Calculated properties

Ag5 Cl8 Y1 (I4̄) was studied in r²SCAN shifted to the HSE06 gap, where its no(589 nm) equals 2.04 and its nc(589 nm) equals 2.05.
LiCmSe2 (I41/amd) was studied in r²SCAN shifted to the HSE06 gap, where its no(589 nm) equals 2.83 and its nc(589 nm) equals 2.77.
CsRbGeBr4 (I4mm) was studied in r²SCAN+rVV10 shifted to the HSE06 gap, where its no(589 nm) equals 2.43 and its nc(589 nm) equals 2.03.
Within r²SCAN+rVV10 shifted to the HSE06 gap, Au1 Br6 Cu2 Tl2 (P1̄) is found to have a refractive index at 589 nm in a direction 12° from the b axis of 1.74, a n(589 nm) at 34° from the a axis of 2.23 and a refractive index at 43° from [001] at a wavelength of 589 nm of 2.42.
Within r²SCAN+rVV10 shifted to the HSE06 gap, Ga1 Sr2 Te5 Y1 (Cmc2₁) is found to have a refractive index na at 589 nm of 3.13, a refractive index n along [010] at λ = 589 nm of 2.95 and a nc(589 nm) of 3.07.
Within r²SCAN+rVV10 shifted to the HSE06 gap, C₆H₆CuN₈O₄ (P2₁/c) is found to have a n(589 nm) at 23° from the a axis of 1.64, a refractive index n along [010] at λ = 589 nm of 1.72 and a refractive index at 35° from [001] at a wavelength of 589 nm of 1.74.
Within r²SCAN shifted to the HSE06 gap, Au2 Ca1 F8 (Pnnm) is found to have a refractive index na at 589 nm of 1.47, a refractive index n along [010] at λ = 589 nm of 1.73 and a nc(589 nm) of 1.70.
Within r²SCAN shifted to the HSE06 gap, Li3 Se8 Tm3 Zr1 (R3̄m) is found to have a no(589 nm) of 3.01 and a nc(589 nm) of 2.66.
Within r²SCAN shifted to the HSE06 gap, Al2 B2 O7 Rb2 (P2₁/c) is found to have a refractive index n along [010] at λ = 589 nm of 1.53, a refractive index at 5° from [001] at a wavelength of 589 nm of 1.54 and a RI at 589 nm (almost normal to the bc plane) of 1.55.
BaP4Te2 (Pnma) was studied in r²SCAN+rVV10 shifted to the HSE06 gap, where its refractive index na at 589 nm equals 4.82, its refractive index n along [010] at λ = 589 nm equals 3.68 and its nc(589 nm) equals 3.74.
CsCeGeSe4 (P21) was studied in r²SCAN+rVV10 shifted to the HSE06 gap, where its refractive index (589 nm, nearly ⊥ ab plane) equals 2.23, its refractive index n along [010] at λ = 589 nm equals 2.33 and its n(589 nm) at 7° from the a axis equals 2.35.
Within r²SCAN shifted to the HSE06 gap, Ca2 O6 Sc1 V1 (P2₁/c) is found to have a RI at 589 nm (almost normal to the bc plane) of 2.46, a refractive index at 4° from [001] at a wavelength of 589 nm of 2.49 and a refractive index n along [010] at λ = 589 nm of 2.49.
Within r²SCAN shifted to the HSE06 gap, Ag3 S8 V4 (Cm) is found to have a refractive index n along [010] at λ = 589 nm of 2.25, a refractive index at 24° from [001] at a wavelength of 589 nm of 3.48 and a n(589 nm) at 54° from the a axis of 3.76.
Within r²SCAN+rVV10 shifted to the HSE06 gap, Cs1 Pu1 Sn1 Te3 (P2₁/m) is found to have a refractive index at 8° from [001] at a wavelength of 589 nm of 2.73, a RI at 589 nm (almost normal to the bc plane) of 3.05 and a refractive index n along [010] at λ = 589 nm of 4.11.
Cs4LaAc3S8 (R-3m) was studied in r²SCAN+rVV10 shifted to the HSE06 gap, where its no(589 nm) equals 2.20 and its nc(589 nm) equals 2.12.
Br4 Cl2 Cs2 Re1 (C2/m) was studied in r²SCAN+rVV10 shifted to the HSE06 gap, where its n(589 nm) at 34° from the a axis equals 1.96, its refractive index at 34° from [001] at a wavelength of 589 nm equals 2.04 and its refractive index at 589 nm in a direction 8° from the b axis equals 2.07.
LiAl(SeO4)2 (C2/m) was studied in r²SCAN shifted to the HSE06 gap, where its n(589 nm) at 14° from the a axis equals 1.74, its refractive index n along [010] at λ = 589 nm equals 1.74 and its refractive index at 16° from [001] at a wavelength of 589 nm equals 1.77.
Within r²SCAN+rVV10 shifted to the HSE06 gap, At1 Br2 Tl3 (Immm) is found to have a refractive index na at 589 nm of 2.55, a refractive index n along [010] at λ = 589 nm of 2.62 and a nc(589 nm) of 2.55.
Within r²SCAN shifted to the HSE06 gap, Ga1 Nd4 S9 Sb1 (Aea2) is found to have a refractive index na at 589 nm of 2.91, a refractive index n along [010] at λ = 589 nm of 2.81 and a nc(589 nm) of 2.74.
Within r²SCAN+U shifted to the HSE06 gap, MgAlVO4 (Imma) is found to have a refractive index na at 589 nm of 1.85, a refractive index n along [010] at λ = 589 nm of 1.90 and a nc(589 nm) of 1.93.
Within r²SCAN shifted to the HSE06 gap, Rb3OsBr2F6 (P-3m1) is found to have a no(589 nm) of 1.64 and a nc(589 nm) of 1.63.
Within r²SCAN+rVV10 shifted to the HSE06 gap, GeO (Pbcm) is found to have a refractive index na at 589 nm of 2.34, a refractive index n along [010] at λ = 589 nm of 2.41 and a nc(589 nm) of 2.55. In the lab, GeO (amorphous) shows a refractive index of 1.78.
F9 Li2 Mo1 Tl3 (P3̄m1) was studied in r²SCAN+U shifted to the HSE06 gap, where its no(589 nm) equals 1.84 and its nc(589 nm) equals 1.89.
Bi2IrSe4Cl (C2/m) was studied in r²SCAN+rVV10 shifted to the HSE06 gap, where its refractive index at 43° from [001] at a wavelength of 589 nm equals 3.98, its n(589 nm) at 18° from the a axis equals 4.34 and its refractive index n along [010] at λ = 589 nm equals 5.20.
Within r²SCAN shifted to the HSE06 gap+SOC, Cl8 Pb1 Sn2 Zn1 (P1̄) is found to have a refractive index at 589 nm in a direction 37° from the b axis of 2.19, a n(589 nm) at 32° from the a axis of 2.23 and a refractive index at 28° from [001] at a wavelength of 589 nm of 2.37.
Within r²SCAN+U shifted to the HSE06 gap, As2 Ce1 Cr1 O8 (P3̄) is found to have a no(589 nm) of 1.84 and a nc(589 nm) of 1.85.
Fr2Ga3 (I4/mmm) was studied in r²SCAN shifted to the HSE06 gap, where its no(589 nm) equals 3.79 and its nc(589 nm) equals 3.36.
PbRu(PO4)2 (C2/m) was studied in r²SCAN shifted to the HSE06 gap, where its refractive index at 589 nm in a direction 25° from the b axis equals 2.14, its n(589 nm) at 28° from the a axis equals 2.22 and its refractive index at 16° from [001] at a wavelength of 589 nm equals 2.39.
C₁₂H₁₇NS (P2₁) was studied in r²SCAN+rVV10 shifted to the HSE06 gap, where its refractive index at 23° from [001] at a wavelength of 589 nm equals 1.64, its refractive index n along [010] at λ = 589 nm equals 1.85 and its n(589 nm) at 36° from the a axis equals 1.88.
Within r²SCAN shifted to the HSE06 gap, O4 Pa2 S1 (R3̄m) is found to have a no(589 nm) of 3.17 and a nc(589 nm) of 3.16.
Within r²SCAN+rVV10 shifted to the HSE06 gap, Cs2KUTe4 (P2/m) is found to have a refractive index n along [010] at λ = 589 nm of 2.36, a n(589 nm) at 53° from the a axis of 2.33 and a refractive index at 36° from [001] at a wavelength of 589 nm of 2.86.
C₅H₈O₅ (C2) was studied in r²SCAN+rVV10 shifted to the HSE06 gap, where its refractive index n along [010] at λ = 589 nm equals 1.53, its n(589 nm) at 38° from the a axis equals 1.58 and its refractive index at 48° from [001] at a wavelength of 589 nm equals 1.58.